| Formula | Space group | Case | Functional | Volume [A^3/atom] |
|---|---|---|---|---|
| BeZnSeTe | P3m1 | -3% biaxial strain in the (0001) plane | MACE-MPA-0 (machine-learned potential) | 22.3 |